DFT results

| compound | symmetry | theory | result |
|---|---|---|---|
| Zr2Pt2InSb | I-42d | DFT (r2SCAN) | u_rms of Sb along c at 298 K 0.068 Å; rms vibrational amplitude of antimony in a direction perpendicular to c at 298 K 0.066 Å |
| Ba2GdInSe5 | Cmc21 | r²SCAN+rVV10 | root mean square displacement (RMSD) of Ba along the crystallographic a axis at 298 K 0.096 Å; r.m.s. amplitude of vibration of barium parallel to the b axis at 298 K 0.114 Å; u_rms of Ba along c at 298 K 0.113 Å; root mean square displacement (RMSD) of Gd along the crystallographic a axis at 298 K 0.090 Å; r.m.s. amplitude of vibration of gadolinium parallel to the b axis at 298 K 0.103 Å; u_rms of Gd along c at 298 K 0.102 Å |
| BaZn2Al2 | I4/mmm | DFT (r2SCAN) | u_rms of Ba along c at 298 K 0.092 Å; rms vibrational amplitude of barium in a direction perpendicular to c at 298 K 0.091 Å; u_rms of Zn along c at 298 K 0.128 Å; rms vibrational amplitude of zinc in a direction perpendicular to c at 298 K 0.100 Å; u_rms of Al along c at 298 K 0.099 Å; rms vibrational amplitude of aluminum in a direction perpendicular to c at 298 K 0.112 Å |
| Li-exchanged natrolite (Li2Al2Si3O10·2H2O) | - | DFT (r2SCAN) | root mean square displacement (RMSD) of Li along the crystallographic a axis at 298 K 0.137 Å; r.m.s. amplitude of vibration of lithium parallel to the b axis at 298 K 0.173 Å; u_rms of Li along c at 298 K 0.156 Å; root mean square displacement (RMSD) of Al along the crystallographic a axis at 298 K 0.089 Å; r.m.s. amplitude of vibration of aluminum parallel to the b axis at 298 K 0.075 Å; u_rms of Al along c at 298 K 0.086 Å |
| Sr4PtTi3O12 | P4/m | DFT (r2SCAN) | u_rms of Sr along c at 298 K 0.083 Å; rms vibrational amplitude of strontium in a direction perpendicular to c at 298 K 0.083 Å; u_rms of Pt along c at 298 K 0.045 Å; rms vibrational amplitude of platinum in a direction perpendicular to c at 298 K 0.045 Å; u_rms of Ti along c at 298 K 0.071 Å; rms vibrational amplitude of titanium in a direction perpendicular to c at 298 K 0.063 Å |
| CuRhAsO6 | P-31c | DFT (r2SCAN) | u_rms of O along c at 298 K 0.078 Å; rms vibrational amplitude of oxygen in a direction perpendicular to c at 298 K 0.075 Å |
| InHf2(PO4)3 | R-3c | DFT (r2SCAN) | u_rms of O along c at 298 K 0.113 Å; rms vibrational amplitude of oxygen in a direction perpendicular to c at 298 K 0.119 Å |
| caesium chlorate (CsClO3) | R3m | DFT (r2SCAN) | u_rms of Cs along c at 298 K 0.170 Å; rms vibrational amplitude of cesium in a direction perpendicular to c at 298 K 0.150 Å; u_rms of Cl along c at 298 K 0.142 Å; rms vibrational amplitude of chlorine in a direction perpendicular to c at 298 K 0.145 Å; u_rms of O along c at 298 K 0.200 Å; rms vibrational amplitude of oxygen in a direction perpendicular to c at 298 K 0.167 Å |